Simulation summary

formula  space group  method  mean distance from the Sc site to its 8 nearest neighbours [Å]
wolframite-type scandium tantalate  P2/c, monoclinic  DFT-PBEsol  2.385